Calculated properties

Fe4Co (I4/mmm), (001) surface, 14.3 Å film by MEAM (force field) -> surface energy 2.5 J/m2
tetragonal Ba2SrTi3O9 (P4mm), neutral missing O atom (v_{O}) (site 4 of 6), 30-atom cell by PBEsol (remark: doubtful: the moment doesn't fit the electron count, so bands are partly filled on this k-mesh) -> total magnetic moment per cell 0.884 Bohr magnetons, maximum spin magnetic moment on a single atom 0.081 Bohr magnetons
triclinic ordered Al0.75In0.25P0.5Sb0.5 (P1), neutral antisite In on the Al sublattice (In_{Al}) (site 1 of 3), 32-atom cell by PBE -> mean outward NN displacement Δr around the defect 0.137 Å, largest displacement of a host atom 0.140 Å
monoclinic ordered W0.5Mo0.5Te2 (C2/m) by LDA (remark: doubtful: it includes the strain energy of another functional's geometry) -> formation enthalpy -0.2 eV per atom
gallium nitride (GaN), (10-10) surface plane, 13.8 Å film by LDA -> calculated bandgap energy 1.6 eV [experiment: bulk GaN (2H, P63mc): band gap 3.39 eV (direct)]
lithium zinc nitride (LiZnN), (110)-oriented film, about 10 Å thick, with In for the outermost Li by rVV10 -> ionization potential 4.3 eV
tetragonal TiNb2CN2 (I4mm), (110) surface plane, 6.6 Å film by rev-vdW-DF2 (remark: doubtful: it includes the strain energy of another functional's geometry) -> surface energy 1.7 J/m2
monoclinic ordered W0.5Mo0.5Si2 (C2/m), (100) surface plane, 7.8 Å film by RPBE -> WF 4.4 eV
trigonal Sc3AlIn2N6 (P31m), neutral antisite Al on the In sublattice (Al_{In}), 36-atom cell, from the pure elements by PBEsol -> defect formation energy -2.4 eV
Cd2SSe (P4/nmm), As substituting for S, 1 in 8 by LDA -> N(E) within ~0.4 eV of E_F 0.302 states/eV per atom
h-TiAl2, (010) surface plane, 12.2 Å film by MEAM (force field) -> surface energy 1.9 J/m2
tetragonal ordered Hf0.5Zr0.5C (P4/mmm), (110) surface plane, 4.6 Å film by PBEsol (remark: doubtful) -> N(E) within ~0.2 eV of E_F 0.079 states/eV per atom